an isolated W adatom at the A-type step (square microfacet) of Zr(0001) was studied in PBEsol (remark: the adatom is metastable, as it's lower once it enters or rearranges the surface), where its shortest distance to an Zr atom at the bottom of the step equals 2.58 Å and its Hirshfeld local magnetic moment magnitude at the bottom of the step equals 0.00 μB.